amorphous In-Ga-Zn oxide (In:Ga:Zn = 4:1:1), O vacancy (charge +1; the missing O was bonded to 3 In; nearest metals In at 1.8 Å, In at 2.3 Å, In at 2.7 Å, In at 3.8 Å and In at 3.9 Å)
functional: HSE06 on r2SCAN geometries
remark: not checked against measurements; a learned potential made the glass; it may ionize in a larger cell; this form is never the stable one in HSE06
standard deviation of the full EPR spectrum due to In, Ga and H hyperfine splittings: 239.8 mT
rms EPR linewidth ΔB_rms (whole pattern, In, Ga and H hyperfine structure, top-contributing nucleus left out): 148.2 mT
spin-density participation ratio normalised to a cell of about 170 atoms: 0.069

low-density a-InGaZnO₄ model with ρ = 5.53 g·cm⁻³, Zn atom (bonded to 4 O; 2.97 Å from the defect) at interstitial H (charge -1; as H on metal; nearest metals Zn at 1.6 Å, Ga at 2.0 Å, Zn at 3.0 Å, Zn at 3.1 Å and In at 3.2 Å)
functional: r2SCAN
remark: such values missed their lab check; a learned potential made the glass; usually not the lowest form at this charge
⁶⁷Zn quadrupolar coupling constant C_Q: -21.6 MHz
asymmetry parameter of the nuclear quadrupole interaction: 0.69

amorphous 2:1:1 indium-gallium-zinc oxide, O atom (bonded to 2 Ga and 1 Zn; 2.96 Å from the defect) at an O vacancy holding two H (charge +2; as one H on metal and a hydroxyl; the missing O was bonded to 2 Ga and 1 Zn; nearest metals Ga at 1.8 Å, Ga at 1.9 Å, Zn at 2.1 Å, Ga at 2.5 Å and Ga at 3.7 Å)
functional: r2SCAN
remark: not checked against measurements; a learned potential made the glass; without the cell's charged background, about 0.2 eV higher per unit of positive charge; with the core hole its sign may differ
initial-state oxygen 1s core-electron binding energy minus its mean value in the film without defects: -0.26 eV
O 1s binding energy shift in the initial-state approximation, relative to the same atom without the defect: 0.09 eV

(101) surface of α-cristobalite SiO₂ with a single-silanol density of 4.9 nm⁻², etch step (*O)3Si(OH) + H2O(g) + NH3(g) → (*O)2Si(OH)2 + *OH + NH3(g) (H2O breaking the Si-O back bond, with NH3 as the proton's relay), A_cell = 1.63 nm²
functional: rev-vdW-DF2//r2SCAN+rVV10
remark: not checked against measurements
total adsorption energy of the two co-adsorbed reactants (negative for exothermic adsorption): -1.27 eV
ΔE_rxn with reactants and products at infinite separation: 0.26 eV
ΔE on going from isolated reactants to isolated products at the preferred site among those tested: -0.07 eV
ΔE (separated reactants → adsorbed products): -0.43 eV

(303̄1) symmetric tilt boundary about the [12̄10] axis in hexagonal close-packed Ru
functional: PBEsol
remark: not checked against measurements; a lower structure may exist; may depend on the cell's size
work of separation per unit area: 5.18 J m-2

hydroxylated monoclinic HfO2(-111), with 2.3 terminal OH and 2.3 bridging OH per nm², band of the bend of OH bonded to two Hf (the higher in wavenumber of 2 such; 2 modes per cell) at the reacting site before the step O-H* + HfCl4 → O-HfCl3* + HCl, 1.3 nm² cell
functional: rev-vdW-DF2
remark: not checked against measurements
infrared band strength per cell for out-of-plane polarisation: 1.4 km/mol

wz-GaN:Ca,Zr with 12.5% Ca and 12.5% Zr as percentages of all cation sites, stress-free, one Ga₃₆Ca₆Zr₆N₄₈ SQS, homogeneous ferroelectric reversal along the path through the layered-hexagonal nonpolar reference
functional: r2SCAN
remark: the same calculation in r2SCAN+rVV10 missed its lab check; real films switch at far lower fields
forward intrinsic coercive field (maximum-slope estimate from the switching path): 24.8 MV/cm
Ec (intrinsic, max. path slope, backward): 25.1 MV/cm

Al adatom on Co(0001), no chemical reaction with the support
functional: r2SCAN+rVV10
remark: this method missed its lab check
E_bind vs. free atom (> 0 if bound): 3.92 eV

c-silicon, N at a substitutional site, 1E20 defects/cc, defect charge +1, free-carrier scattering off
functional: PBEsol (partly with r2SCAN force constants) + T-matrix and Boltzmann transport
remark: the same calculation in r2SCAN missed its lab check on dopants that give free carriers
defect contribution to the mean phonon scattering rate at 1 THz: 0.021 ns⁻¹
defect contribution to the mean phonon scattering rate at 1.5 THz: 0.13 ns⁻¹
defect contribution to the mean phonon scattering rate at 2 THz: 0.50 ns⁻¹
defect contribution to the mean phonon scattering rate at 3 THz: 10 ns⁻¹
defect contribution to the mean phonon scattering rate at 4 THz: 64 ns⁻¹
defect contribution to the mean phonon scattering rate at 6 THz: 99 ns⁻¹

glassy AlN, reaction Al-N + H2O → Al-OH + H-N of one molecule with one Al-N bond, single 2.04 Å bond chosen for low ETS, 4 N around the attacked Al and 4 Al around the leaving N, whose other bonds make 87°, 114° and 116° with this one
functional: r2SCAN+rVV10
remark: this method missed its lab check on reaction energies; a learned potential made the glass; other bonds change too; the search is unsure in glasses with a metal
overall reaction energy from the free gas molecule and guest-free glass to the product (negative if downhill): -1.12 eV

gaseous ZrMeF, name: fluoro(methyl)zirconium
functional: PBE0-D3(BJ)//ωB97X-D3(BJ)
remark: the singlet is spin-contaminated, so the true gap may differ much; a ground state's spin is unsure
Eel(S = 0) − Eel(S = 1): 0.12 eV

restructured amorphous Si₃N₄ surface bearing NH₂ and NH following uptake of 3.4 HF per nm², reaction HF(g) → HF(surface, split or whole), 1.16 nm² slab cell
functional: rev-vdW-DF2//r2SCAN+rVV10
remark: not checked against measurements; a rebuilt layer, which a real surface needn't reach; its edge-sharing tetrahedra may be unusually reactive; one patch of a glass that a learned potential made
mean energy of reaction for building up this coverage from zero: -2.00 eV
average reaction energy from 1.7 per nm² to this coverage: -1.41 eV